First-principles data

* an N dangling bond (backed by two Si) near the interface of Si3N4 on the polar faces of GaN, 3.3 Å into the amorphous Si3N4 from interface 2, the N face, (000-1), of GaN against Si3N4, total charge 0, reaction: N-H → bare N + H on a nearby anion: HISS (remark: one path at one site in one model; not checked against measurements) energy of the transition state relative to the neutral passivated site alone 2.17 eV, energy of the final state relative to the neutral passivated site alone 1.64 eV